Compound; Case; Functional; Remark; Result
amorphous Ga-Zn-O with Ga:Zn = 1:5; "O atom (neighbours Zn at 1.90 Å (which has 4 O), Zn at 1.96 Å (3 O), Zn at 2.01 Å (4 O); 1.62 Å from the defect) at an O vacancy holding one H (charge 0; as H on metal; the missing O was bonded to 2 Ga and 1 Zn; nearest metals Ga at 1.9 Å, Ga at 2.1 Å, Zn at 2.5 Å, Zn at 2.8 Å and Zn at 2.8 Å)"; LAK on r2SCAN geometries; "not checked against measurements; a learned potential made the glass; it may ionize in a larger cell; this form is never the stable one in HSE06"; "oxygen-17 isotropic hyperfine coupling (HFC) -44.6 MHz; smallest-magnitude principal value of the ¹⁷O hyperfine tensor -30.7 MHz; ¹⁷O hyperfine coupling Ayy (intermediate-magnitude principal value) -31.4 MHz; largest-magnitude principal value of the ¹⁷O hyperfine tensor -71.7 MHz"
clean (110) surface of molybdenum; "gain peak (mostly the C-H stretch of CH3 bonded to C; the lower in wavenumber of 2 such) in the infrared difference spectrum (after less before, reacting groups only, field normal to the surface, 20 cm-1 line width) of the step SiH3(NiPr2) → SiH3* + NiPr2*, A_cell = 1.1 nm²"; r2SCAN+rVV10; "such values missed their lab check in r2SCAN+rVV10; the product may have lower forms"; harmonic vibrational frequency 2915 cm^-1